Calculated properties

Formula, Symmetry, Case, Method, Result
Ba12SrAu5, "Immm, no. 71", -, DFT-r2SCAN, μ_Sr -0.08 μ_B
Li6NpO6, "R-3m, no. 166", -, r2SCAN+U, magnitude of m_s(Np) with SOC 0.98 μ_B
Na7NbP4, "Pmn2_1, no. 31", -, r2SCAN with spin–orbit coupling, spin-splitting energy ΔE (VB) 0.00 meV; spin-splitting energy ΔE (CB) 0.00 meV
AgCd2GaSe2S2, "Cm, no. 8", -, r2SCAN+rVV10 shifted to the HSE06 gap, "refractive index along the b axis at 589 nm 2.39; n (λ = 589 nm, E at 18° to c) 2.66; refractive index n at 43° from [100] (λ = 589 nm) 2.68"
K3Pb2USe6, "C2/m, no. 12", -, r2SCAN+rVV10, hole eff. mass (a direction) 0.73 m_0; effective hole mass parallel to b 0.77 m_0
EuZn2P2, "P-3m1, no. 164", -, DFT-r2SCAN, mean atomic volume 19.7 Å^3/atom
LaBiSb2, "P4/mmm, no. 123", Mössbauer signal from 121Sb nuclei, r2SCAN+rVV10, antimony isomer shift referenced to InSb -2.05 mm/s; quadrupolar coupling constant at the Sb nucleus -15.69 mm/s; main component V_zz of the EFG tensor at Sb 35.8 ×10²¹ V/m²; (V_xx − V_yy)/V_zz at the Sb site 0.23
Ba2Cu2CrF12, "P-1, no. 2", -, r2SCAN+U, Ba 5p orbital occupancy per atom 6.0; barycentre of the filled part of the Ba 5p band referenced to the valence band edge E_v -9.68 eV; Cu 3d orbital occupancy per atom 9.1; barycentre of the filled part of the Cu 3d band referenced to the valence band edge E_v -2.73 eV; Cr 3d orbital occupancy per atom 3.7; barycentre of the filled part of the Cr 3d band referenced to the valence band edge E_v -3.61 eV
Hf4TaC5, "R-3m, no. 166", -, DFT-r2SCAN, "free-carrier plasma frequency 4.55 eV; v_F,rms 7.33 ×10⁵ m/s; ρ_0 × λ 17.6 ×10⁻¹⁶ Ω m²; ω_p,min 4.21 eV; maximum Drude plasma frequency 4.71 eV; resistivity–mean free path product along the best axis 16.3 ×10⁻¹⁶ Ω m²"
GaSbCl6, P21/c, -, r2SCAN+rVV10, elastic stiffness constant C46 0.7 GPa
BaNi5Si2, "Immm, no. 71", -, DFT-r2SCAN, ρλ product along the least favorable axis 18.5 ×10⁻¹⁶ Ω m²
RbKCa2As2, "P4mm, no. 99", -, r2SCAN+rVV10, DOS effective mass m_d* of the conduction band 0.27 m_0; N_c at 300 K 3.6e+18 per cm³; gap to the next-higher conduction band 0.90 eV; hole effective mass 2.7 m_0; hole DOS mass m_dh 2.6 m_0; N_v at 300 K 1e+20 per cm³
Ca3Be6(B3O10)(BO3)2F, P63/m, -, DFT-r2SCAN, K/μ 1.70; longitudinal sound velocity v_L 9.41 km s⁻¹; transverse speed of sound 5.40 km s⁻¹; Debye velocity 6.00 km s⁻¹; Debye temperature θ_D 869 K; minimum lattice thermal conductivity κ_min 2.7 W m-1 K-1
Sc2Mg3Ag4, "P-3m1, no. 164", -, DFT-r2SCAN, interband ε_2 at 3 eV 11; interband ε_2 at 5 eV 7.3
NiSi(BO3)2, "R-3, no. 148", -, r2SCAN+U shifted to the HSE06 gap, long-wavelength limit of the optical refractive index n_∞ 1.78; clamped-ion dielectric permittivity ε(∞) 3.17; RI at 589 nm 1.80; double refraction at long wavelengths 0.067; Δn(589 nm) 0.068; Abbe number V_d 71
Ca3Au2Bi2, Cmmm, -, r2SCAN+rVV10, "width of the hyperbolic frequency range 0.46 eV; mean ε2 over 800–2500 nm (interband only, no Drude term) 11"
monoclinic Sm2MoO6, -, -, DFT-r2SCAN, elastic stiffness constant C11 188 GPa; elastic stiffness constant C12 68.4 GPa; elastic stiffness constant C13 87.6 GPa; elastic stiffness constant C22 198 GPa; elastic stiffness constant C23 79.2 GPa; elastic stiffness constant C33 230 GPa
PtSiP, "Pbca, no. 61", -, DFT-r2SCAN, electron effective mass along a 0.73 m_0; m_e*[010] 1.1 m_0; electron effective mass along c 2.3 m_0
V2IrPd3, "Pmm2, no. 25", Mössbauer signal from 193Ir nuclei, DFT-r2SCAN, Ir IS vs. Ir metal 0.97 mm/s
CaMnTa2N4, "Cmcm, no. 63", -, DFT-r2SCAN, magnitude of m_s(Mn) with SOC 2.52 μ_B
Fr3OsH7, "Fmm2, no. 42", -, DFT-r2SCAN, formation energy from the elements -0.28 eV per atom
Ta2VB2, "P4/mbm, no. 127", -, DFT-r2SCAN, Ta 5d orbital occupancy per atom 3.9; mean energy of the filled tantalum 5d states measured from the Fermi level -2.84 eV; V 3d orbital occupancy per atom 3.9; mean energy of the filled vanadium 3d states measured from the Fermi level -1.60 eV; B 2p orbital occupancy per atom 2.6; mean energy of the filled boron 2p states measured from the Fermi level -3.67 eV
Sn4SbSe7, "Cm, no. 8", Mössbauer signal from 119Sn nuclei, r2SCAN+rVV10, average Mössbauer isomer shift (IS) referenced to CaSnO3 or SnO2 2.83 mm/s
Fr2SnAs2, Ibam, -, r2SCAN+rVV10, magnitude of the As quadrupole coupling constant 156 MHz; max. NQR freq. (As) 82.4 MHz
Mg7Ag2, "P-3m1, no. 164", -, DFT-r2SCAN, interband ε_2 at 3 eV 4.1; interband ε_2 at 5 eV 0.82
AgAuBr2, "C2/m, no. 12", -, r2SCAN+rVV10 shifted to the HSE06 gap, "n (λ = 589 nm, E at 45° to c) 2.27; refractive index along the b axis at 589 nm 2.42; refractive index n at 41° from [100] (λ = 589 nm) 2.52"
AsTe, "Fm-3m, no. 225", -, r2SCAN+rVV10, "free-carrier plasma frequency 11.47 eV; v_F,rms 16.5 ×10⁵ m/s; ρ_0 × λ 6.24 ×10⁻¹⁶ Ω m²"
LiTmSiO4, "Pnma, no. 62", -, DFT-r2SCAN, mean atomic volume 11.6 Å^3/atom
PbAl2Ti2O8, "P-3, no. 147", -, DFT-r2SCAN, Pb 6s orbital occupancy per atom 1.9; barycentre of the filled part of the Pb 6s band referenced to the valence band edge E_v -5.00 eV; Pb 6p orbital occupancy per atom 0.8; barycentre of the filled part of the Pb 6p band referenced to the valence band edge E_v -2.86 eV; Al 3p orbital occupancy per atom 0.7; barycentre of the filled part of the Al 3p band referenced to the valence band edge E_v -3.07 eV
SrCo(SeO4)2, "R-3, no. 148", -, r2SCAN+U, magnitude of the Co quadrupole coupling constant 95.1 MHz; max. NQR freq. (Co) 20.4 MHz; main component V_zz of the EFG tensor at Se -1.08 ×10²¹ V/m²; (V_xx − V_yy)/V_zz at the Se site 0.00
PtAs2, "Pnnm, no. 58", -, DFT-r2SCAN, "width of the hyperbolic frequency range 0.00 eV; mean ε2 over 800–2500 nm (interband only, no Drude term) 5.4"
CsPO3, "P2_1/c, no. 14", -, DFT-r2SCAN, effective hole mass parallel to b 12 m_0; hole effective mass m_h* at 22° to the [101] axis 22 m_0